Simulation summary

We ran DFT (r2SCAN) on an O atom (bonded to 4 Zn; 2.96 Å from the defect) at interstitial H (charge -1; as H on metal; nearest metals Zn at 1.7 Å, Zn at 1.7 Å, Zn at 1.7 Å, Zn at 3.3 Å and Zn at 3.4 Å) in amorphous In-Zn-O with In:Zn = 1:5 (remark: such values missed their lab check; a learned potential made the glass; usually not the lowest form at this charge; the sign means little, as η is near 1) and found that its oxygen-17 quadrupolar coupling C_Q is -1.84 MHz and its electric-field-gradient (EFG) asymmetry η is 0.91.
We ran rev-vdW-DF2//r²SCAN+rVV10 on GaMe3 adsorbed on GaAs(110), with one OH on each top Ga and one H on each top As (coverage 0.74 per nm², reacted: split into GaC2H7O (with OH from the surface, unbound) and CH3 (on Ga), 1 Ga-C bond opened) (remark: not checked against measurements; the surface is metastable, as it has a lower form; other products may be lower) and found that its energy change on reactive adsorption of the gas-phase molecule (negative if exothermic) is -1.52 eV.
When the reaction Mo(N(CH3)2)4* + O* → Mo(CH3NCH2)(N(CH3)2)3* + OH* on Mo(321) precovered with 10.8 O per nm² (surface cell area 1.67 nm²) is calculated with RPBE//rev-vdW-DF2 (remark: the layer rearranges into a higher form than its reference, and a lower one may exist), the ΔE‡ from the separately adsorbed reactants is 1.24 eV.
We ran RPBE ΔSCF on r²SCAN+rVV10 geometries on a Si atom (bonded to H, and to 2 Si and 2 Ti of the surface) of intact adsorbed SiH3 on bare C54-TiSi2(001) (coverage 0.64 per nm²) (remark: its lab check passed, but had no case like this; the thin slab distorts; the surface is metastable, as it has a lower form) and found that its Si 2p3/2 core-level binding energy relative to EF (calibrated against one experimental peak) is 100.04 eV and its XPS chemical shift of Si 2p3/2 from the substrate component is 0.96 eV.
We ran RPBE//r²SCAN+rVV10 on the ligand transfer Cl* + H(Me2amd) → Me2amd* + HCl (Me2amd = N,N'-dimethylacetamidinate), which hands Me2amd to a top La atom (originally bonded to 8 Cl) on LaCl₃(101̄0) slab (1.96 nm² surface cell) (remark: not checked against measurements) and found that its initial-state adsorption energy E_ads (negative values indicate binding) is -0.31 eV, its reaction energy at infinite separation of both reactants and products is 1.13 eV, its reaction energy with products still adsorbed, relative to the separated reactants is 1.23 eV and its desorption energy (E_des) of the gas-phase product is -0.11 eV.
We ran ωB97X-D3(BJ) on the transition state of the gas-phase ligand exchange Ti(N(CH3)2)2Cl2 + SiH2Cl2 → Ti(N(CH3)2)Cl3 + SiH2ClN(CH3)2 (step 1 of 2 on the singlet surface) and found that its imaginary frequency magnitude is 86 1/cm and its Hirshfeld charge of the first reactant fragment is 0.01 e.
We ran PBEsol on r²SCAN geometries on dissolved Ge in NbAl3 [I4/mmm] (rich limits set by the pure elements or spontaneous vacancies, ignoring other compounds) (remark: the same calculation in r2SCAN missed its lab check) and found that its equilibrium activation energy for diffusion by the Al vacancy mechanism, relative to its most stable site (Nb-rich limit) is 2.41 eV and its Al-rich equilibrium activation enthalpy of diffusion via V_Al, with its most stable site as the zero of energy is 2.98 eV.
We ran rev-vdW-DF2//r²SCAN+rVV10 on the reaction O-Ni(acac)* + H2O → O-Ni(OH)* + Hacac (co-reactant's ligand exchange; following O-H* + Ni(acac)2 → O-Ni(acac)* + Hacac; the grafted Ni is bonded to one O and one OH of the surface) on hydroxylated α-cristobalite SiO₂(101) with 4.9 single silanols per nm² (1.63 nm² surface cell) (remark: r2SCAN+rVV10 missed its lab check on barriers; its electronic state is in doubt; the saddle may be that of another motion) and found that its reverse barrier height with respect to the products in their adsorbed state is 0.72 eV.
We ran r²SCAN+rVV10 on the band of the symmetric C-H stretch of CH2 bonded to C and Zn (one mode per cell) at the reacting site after the step O-SiMe3* + ZnEt2 → O-ZnEt* + SiMe3Et (earlier: SiMe3(NMe2) binds at O-H and loses NMe2 as HNMe2) on α-Al₂O₃(0001) (hydroxylated, bridging OH: 15.3 nm⁻²) (cell area 1.4 nm²) (remark: such values missed their lab check in r2SCAN+rVV10; the product may have lower forms) and found that its ω_harm is 3005 1/cm, its ν_anh (Morse estimate) is 2873 1/cm and its harmonic band position after H → D exchange is 2185 1/cm.
When Ba on Hf's site in HfZrO4 [P-1] (an ordered alloy, with the pure elements as reservoirs) is calculated with rev-vdW-DF2 with HSE06 band edges (remark: not converged with the cell's size; not checked against measurements), the energy of defect formation with the Fermi level at the gap centre is 6.12 eV and the thermodynamically stable charge state at EF = E_VBM + Eg/2 is -2 e.
When Cl on O's site next to Zn on Cu's site in Cu2O [Pn-3m] (in its lowest form at each charge) is calculated with hybrid DFT (HSE06) (remark: not checked against measurements), the ε(0/+) − Ev is 0.72 eV, the dε(+1/0)/dP, referenced to the VBM is -86 meV/GPa and the shift per unit pressure of the (+1/0) trap depth measured from the conduction band edge, EC − ET is 110 meV/GPa.
We ran RPBE on an isolated Co adatom on Ru(0001) with 25% Cr in the top layer (remark: the same calculation in r2SCAN+rVV10 missed its lab check on metal adatoms; the added element's arrangement is assumed) and found that its adsorption energy referenced to the isolated gas-phase atom (negative if bound) is -3.671 eV.
We ran HSE06 on r²SCAN geometries on an O atom (bonded to 1 In and 2 Ga; 3.61 Å from the defect) at an O vacancy (charge 0; the missing O was bonded to 3 Ga; nearest metals Ga at 1.9 Å, Ga at 2.2 Å, Ga at 2.4 Å, Ga at 2.6 Å and Ga at 3.9 Å) in amorphous In-Ga-O with In:Ga = 1:5 (remark: such values missed their lab check; a learned potential made the glass) and found that its oxygen-17 quadrupolar coupling C_Q is 4.66 MHz.
We ran PBE0-D3(BJ)/SMD//B3LYP-D4 on low-k OSG Si-O scission by F⁻(aq) with NH₄⁺(aq) (cluster model Si(OSiH₃)(CH₃)₂-OSiH₃) (associative mechanism, 3 additional explicit waters, preformed etchant complex at 1 mol/L) (remark: this method missed its lab check) and found that its Gibbs energy of activation at 25 °C taken as the largest increase from the reactants or any preceding minimum is 80.8 kJ mol⁻¹ and its log10 of the per-bond transition state theory rate in s⁻¹ at 25 °C with 1 M preformed etchant complex is -1.4.
When a surface Ti atom (bonded to 5 O, and to O of the adsorbate; 0.9 Å below the adsorbate-free surface's top heavy atom; one of 2 alike) beside intact adsorbed acetylacetone (enol) on bare anatase-phase TiO₂ (101) substrate (coverage 0.86 × 10¹⁴ cm⁻²) is calculated with r²SCAN+rVV10, the Ti-O bond length (min) is 1.79 angstrom, the longest Ti–O bond length is 2.04 angstrom and the Ti–O(ads) bond length is 2.64 angstrom.
We ran r²SCAN ΔSCF on r²SCAN+rVV10 geometries on a Cl atom (bonded to Sn of the surface) of reacted SiMe3Cl (split into C3H9Si (on O) and Cl (on Sn)) on bare rutile SnO2(110) (coverage 0.78 per nm²) (remark: its lab check passed, but had no case like this; other products may be lower) and found that its Cl 2p3/2 BE (vs. E_vac of the adsorbate-free surface, one-point calibration to experiment) is 204.27 eV.
We ran DFT (r2SCAN) on an O atom (bonded to 1 In and 3 Zn; 3.19 Å from the defect) at an O vacancy holding one H (charge -1; as H on metal; the missing O was bonded to 2 In and 2 Zn; nearest metals Zn at 1.9 Å, In at 2.1 Å, In at 2.3 Å, Zn at 2.7 Å and Zn at 3.2 Å) in amorphous In-Zn-O with In:Zn = 1:2 (remark: such values missed their lab check; a learned potential made the glass; it may ionize in a larger cell; metals trap two of the electrons, and in HSE06 such forms are almost never as stable as charge +1) and found that its oxygen-17 quadrupolar coupling C_Q is 1.91 MHz and its electric-field-gradient (EFG) asymmetry η is 0.72.
When N_O defect near the interface between amorphous HfO₂ and the amorphous InGaZn₄O₇ beneath it (at a depth of 4.0 Å in amorphous InGaZn₄O₇ from interface 2, with 1 Ga and 2 Zn nearest neighbors) is calculated with TASK (remark: one site in one model; a metastable level in HSE06; the glass itself may hold the carrier; not converged with the cell's size; the same calculation in HSE06 missed its lab check), the trap energy ET − EV for the +3/+2 transition, with respect to the a-InGaZn₄O₇ valence band is 0.67 eV.
We ran DD-PBE0 on r²SCAN geometries on an extra Co atom in amorphous SiO₂ with one OH group per six Si (q = +1 e, Fermi level in mid-gap, arithmetic mean over the global-minimum sites of the cells) (remark: not checked against measurements; the glass is a bond-switching model) and found that its dissolution energy with respect to a free Co atom is -2.28 eV.
When a C dangling bond with threefold Si back-bonding near the nitrided SiO₂/4H-SiC interfaces on the polar c-plane faces (0.9 Å into the 4H-SiC from interface 2, the C face, (000-1), of 4H-SiC against nitrided SiO2, total charge 0, reaction: C-H + H′2 → C-H′ + HH′) is calculated with HSE06 + transition-state theory with a kT/h prefactor (remark: one path at one site in one model; this method missed its lab check), the log₁₀ of the forward reaction rate (s⁻¹) including zero-point energy at 125 °C is -17.4, the log₁₀ of the forward reaction rate (s⁻¹) including zero-point energy at 400 °C is -4.8, the log10 of the reverse-reaction rate per second with zero-point vibrational energy correction, 125 °C is -17.4 and the log10 of the reverse-reaction rate per second with zero-point vibrational energy correction, 400 °C is -4.8.
When the reaction Al-O + HCl → Al-Cl + H-O of one molecule with one Al-O bond in amorphous HfAl2O5 (mean over 3 typical bonds) is calculated with r²SCAN on r²SCAN+rVV10 geometries (remark: the same calculation in r2SCAN+rVV10 missed its lab check on reaction energies; a learned potential made the glass; the search is unsure in glasses with a metal; many such bonds gave no path; at some sites the attacked bond doesn't fully break; at some sites it includes a lasting rearrangement of the glass), the reaction energy ΔE referenced to the isolated molecule and the bare glass, negative if favorable is 2.31 eV.
When an F atom (in F5W; bonded to W; F-W 1.86 Å; one of 4 alike) of the adsorbed product of the step S-H* + WF6 → S-WF5* + HF on zinc-blende ZnS(110), with one H2S for each top Zn, a third of them split into SH and H (coverage 0.82 per nm²) is calculated with r²SCAN ΔSCF on r²SCAN+rVV10 geometries (remark: not checked against measurements; the surface is metastable, as it has a lower form; the product may have lower forms), the F 1s BE shift, initial-state part (reference: F bonded to W in gas-phase WF₆) is -1.64 eV.
When an N atom (in C9H24N3Zr; bonded to 2 C and Zr; N-C 1.45 Å, N-Zr 2.03 Å; one of 2 alike) of the adsorbed product of the step O-H* + Zr(NEtMe)4 → O-Zr(NEtMe)3* + HNEtMe on a-Ta₂O₅ (4.7 OH/nm²) (coverage 0.79 × 10¹⁴ cm⁻²) is calculated with r²SCAN ΔSCF on r²SCAN+rVV10 geometries (remark: its lab check passed, but had no case like this; one small patch, and a learned potential made the glass; the surface is metastable, as it has a lower form; the product may have lower forms), the N 1s BE (vs. E_vac of the adsorbate-free surface, one-point calibration to experiment) is 402.32 eV.
We ran rev-vdW-DF2 on the surface reaction CH₃C(CH)(CH₃)NH₂* + O* ⟶ CH₃C(C)(CH₃)NH₂* + OH* on the W(110) slab (remark: not checked against measurements) and found that its reaction energy with each species adsorbed separately is 0.57 eV.
We ran optB88-vdW//rev-vdW-DF2 on Ni(CO)4 adsorbed on Si-terminated NiSi2(111) precovered with 5.2 H per nm² (1.15 nm² cell) (remark: the same calculation in rev-vdW-DF2 missed its lab check on clean surfaces; an adsorbed state may be short-lived) and found that its adsorbate binding energy (negative = attractive) is -0.50 eV and its E_ads − E_ads(clean surface), positive if weaker is 0.00 eV.
We ran HISS on an Al vacancy near the interface of SiO₂ on the polar faces of Al₀.₂₅Ga₀.₇₅N (0.6 Å into the Al0.25Ga0.75N from interface 1, the metal face, (0001), of Al0.25Ga0.75N against SiO2, at a site bonded to 3 N + 1 O) (remark: one site in one model; the defect moves or rebonds away from this site; includes a wider rearrangement of the stack; not converged with the cell's size; the same calculation in HSE06 missed its lab check) and found that its effective correlation energy U_eff at charge state +3 is 1.08 eV.
We ran RPBE on rescaled rev-vdW-DF2 geometries on a single Mo-for-Ta substitution 0.9 Å deep in the N-terminated ε-TaN(101̄1) slab (remark: the same calculation in rev-vdW-DF2 missed its lab check on pure metals) and found that its substitution energy E_sub (Mo on the Ta site, elemental solid reference states) is 1.19 eV and its solute segregation energy (zero at the corresponding site 3.3 Å deep, negative where this site is more stable) is -0.01 eV.
When an O vacancy with added 2 F near the interface of Si4O5N2 on Si(001) (4.7 Å into the amorphous Si4O5N2 from interface 1) is calculated with HISS (remark: one site in one model; shallow levels aren't counted; its depth differs with its charge), the stable charge q for EV ≤ EF ≤ EC of Si is 0.00 e.
When bond cleavage in SiClN(CH₃)₂* to yield N(CH₃)₂* and SiCl* on the Si-terminated HfSi(210) slab (bulk cell with b < c < a) is calculated with rev-vdW-DF2 (remark: this method missed its lab check), the energy barrier for the surface reaction from the adsorbed initial state is 0.87 eV.
When Cl-precovered Rh(111) (6.0 Cl per nm²) with adsorbed CH₂ (surface cell area 1.01 nm²) is calculated with r²SCAN+rVV10//rev-vdW-DF2 (remark: the same calculation in rev-vdW-DF2 missed its lab check on clean surfaces; the slab's lower magnetic state isn't used), the formation energy (reference species: CH₄(g), H₂(g)) is 1.09 eV and the E_ads − E_ads(clean surface), positive if weaker is 0.48 eV.
When the reaction Pt(CH3)2(cod)(g) + CH3CH2OH(g) → Pt(s) + cod(g) + CH3CHO(g) + 2 CH4(g) (cod: 1,5-cyclooctadiene) is calculated with rev-vdW-DF2 (remark: this method missed its lab check, putting depositions too far uphill), the electronic energy of reaction is -0.85 eV, the Gibbs free energy change at 200 °C for gaseous reactants and products each at 1 bar is -2.43 eV, the Gibbs free energy change at 300 °C for gaseous reactants and products each at 1 bar is -2.72 eV and the Gibbs free energy change at 400 °C for gaseous reactants and products each at 1 bar is -3.01 eV.
We ran r²SCAN ΔSCF on r²SCAN+rVV10 geometries on a C atom (in CH3Al; bonded to 3 H and Al) of reacted AlHMe2 (split into CH3Al (on F) and CH4 (with no bond to the surface)) on F-terminated m-HfO₂(1̄11) (18.3 F nm⁻²) (coverage 0.76 × 10¹⁴ cm⁻²) (remark: its lab check passed, but had no case like this; the surface is metastable, as it has a lower form; other products may be lower) and found that its C 1s BE (vs. E_vac of the adsorbate-free surface, one-point calibration to experiment) is 290.76 eV.